Calculated properties

Hg2NiF4 in Imma; PBE+U; heat of formation: -1.66 eV atom⁻¹
monoclinic Ir$_{2}$Pt$_{2}$GeSi$_{3}$ in Pm, #6, [100] axis strained uniaxially by +3%; r²SCAN; electronic DOS in a window of about ±0.2 eV centered on the Fermi energy: 0.173 states/eV per atom; energy difference ΔE with respect to the unstrained lattice: 13.04 meV per atom; uniaxial stress σ (positive in tension): 8.748 GPa
CuTaRuCo5 in Pmm2, on the lattice of TiTaRuCo5; PBEsol; magnetic moment: 0.84 μB/atom
Li16Ta2N8O in R-3; HSE06@PBE; calculated band gap: 4.54 eV
tetragonal YSc$_{4}$AlN$_{6}$ in P4mm, #99; PBE0 (remark: doubtful: the step to a band edge, which was taken from another method's bands, may not hold here); calculated band gap: 1.31 eV
KLaNbRuO6 in F-43m, +1.5% uniaxial strain along [111]; PBEsol; volume per atom: 12.3 Å³ per atom
monoclinic TiWO$_{5}$ in Pm, #6; PBEsol; heat of formation: -2.50 eV atom⁻¹
MnPd2Al in I4/mmm; PBEsol (remark: not the ground state); volume per atom: 14.2 Å³ per atom